Simulation summary

compound; case; functional; remark; mean reaction energy (from zero up to this coverage) [eV]
Ge(100)(2×1)-Cl (one Cl atop each dimer atom) with 1.6 F per nm² substituted for Cl; reaction Cl(surface) + 1/2 F2(g) → F(surface) + 1/2 Cl2(g), cell area 1.28 nm²; r2SCAN+rVV10; this method missed its lab check on metals; -1.51